a-InGaZnO (In:Ga:Zn = 3:1:2), O atom (bonded to 3 In and 1 Ga; 3.21 Å from the defect) at an O vacancy holding one H (charge +1; as H on metal; the missing O was bonded to 1 In and 2 Zn; nearest metals Zn at 1.9 Å, Zn at 2.0 Å, In at 2.1 Å, In at 3.3 Å and Ga at 3.4 Å)
functional: HSE06 on r2SCAN geometries
remark: such values missed their lab check; a learned potential made the glass
¹⁷O quadrupolar coupling constant C_Q: 2.72 MHz

amorphous Ga-Zn oxide (Ga:Zn = 5:1), O atom (bonded to 3 Ga; 2.73 Å from the defect) (the lower in coupling of 2 such) at an O vacancy with one H 2.9 Å away (charge -1; as H on metal; the missing O was bonded to 3 Ga; the metals nearest to the vacant site are Ga at 1.5 Å, Ga at 1.6 Å, Ga at 2.1 Å, Ga at 3.1 Å and Ga at 3.5 Å)
functional: HSE06 on r2SCAN geometries
remark: such values missed their lab check; a learned potential made the glass; metals trap two of the electrons
¹⁷O quadrupolar coupling constant C_Q: 5.53 MHz

amorphous oxide of In and Zn in the atomic ratio 1:1, O atom (bonded to 4 In; 2.46 Å from the defect) at an O vacancy with one H 3.4 Å away (charge -1; as H on metal; the missing O was bonded to 3 In and 1 Zn; the metals nearest to the vacant site are Zn at 1.6 Å, In at 1.9 Å, In at 1.9 Å, In at 2.8 Å and In at 3.4 Å)
functional: HSE06 on r2SCAN geometries
remark: such values missed their lab check; a learned potential made the glass; it may ionize in a larger cell; metals trap two of the electrons, and in HSE06 such forms are almost never as stable as charge +1
¹⁷O quadrupolar coupling constant C_Q: 2.56 MHz

amorphous oxide of In and Ga in the atomic ratio 1:5, O atom (bonded to 1 In and 2 Ga; 3.35 Å from the defect) at an O vacancy holding one H (charge -1; as H on metal; the missing O was bonded to 3 Ga; nearest metals Ga at 1.7 Å, Ga at 1.8 Å, Ga at 2.2 Å, In at 3.2 Å and Ga at 3.4 Å)
functional: LAK on r2SCAN geometries
remark: such values missed their lab check; a learned potential made the glass; metals trap two of the electrons, and in HSE06 such forms are almost never as stable as charge +1
¹⁷O quadrupolar coupling constant C_Q: 5.66 MHz

amorphous oxide of In and Ga in the atomic ratio 1:2, O atom (bonded to 4 In at 2.12 to 2.23 Å), defect-free, quenched sample 4
functional: HSE06 on r2SCAN geometries
remark: such values missed their lab check; a learned potential made the glass
¹⁷O quadrupolar coupling constant C_Q: 2.23 MHz

amorphous oxide of In and Zn in the atomic ratio 1:3, O atom (bonded to 3 Zn; 3.50 Å from the defect) at an O vacancy with one H 3.7 Å away (charge -1; as H on metal; the missing O was bonded to 4 Zn; the metals nearest to the vacant site are Zn at 1.3 Å, Zn at 1.7 Å, Zn at 1.7 Å, Zn at 2.8 Å and In at 3.3 Å)
functional: r2SCAN meta-GGA
remark: such values missed their lab check; a learned potential made the glass; it may ionize in a larger cell; metals trap two of the electrons, and in HSE06 such forms are almost never as stable as charge +1; includes a lasting rearrangement of the glass
¹⁷O quadrupolar coupling constant C_Q: 4.37 MHz
quadrupolar asymmetry: 0.61

a-Ga2O3, O atom (bonded to 3 Ga; 2.74 Å from the defect) at an O vacancy holding one H (charge +1; as H on metal; the missing O was bonded to 3 Ga; nearest metals Ga at 1.9 Å, Ga at 1.9 Å, Ga at 2.2 Å, Ga at 3.2 Å and Ga at 3.4 Å)
functional: HSE06 on r2SCAN geometries
remark: such values missed their lab check; a learned potential made the glass
¹⁷O quadrupolar coupling constant C_Q: 5.24 MHz

amorphous In-Ga-Zn oxide (In:Ga:Zn = 3:2:1), O atom (bonded to 1 Ga and 2 Zn; 2.96 Å from the defect) at interstitial H (charge -1; as a hydroxyl; nearest metals Zn at 2.2 Å, Zn at 2.4 Å, Zn at 2.5 Å, In at 3.0 Å and In at 3.1 Å)
functional: LAK on r2SCAN geometries
remark: such values missed their lab check; a learned potential made the glass; the structure isn't a minimum in HSE06; it may ionize in a larger cell; metals trap two of the electrons, and in HSE06 such forms are almost never as stable as charge +1
¹⁷O quadrupolar coupling constant C_Q: 4.05 MHz